When a random alloy of B0.875Al0.125N [P63/mmc] is calculated with HSE06 (remark: The cell didn't keep the structure that is given, since its atoms moved up to 1.1 Å from their sites, so its values are those of a distorted form), the computed band gap is 4.97 eV.
We ran HSE06 on a random solid solution of Cu2ZnSn0.125Ge0.875S4 [I-4] and found that its computed band gap is 1.81 eV.
When a random solid solution of Mo(S0.6285Se0.3715)2 [R3m] is calculated with HSE06, the computed band gap is 1.47 eV.
We ran r²SCAN on Pu4Fe3Al16 [P4/mmm] and found that its computed band gap is 0.00 eV.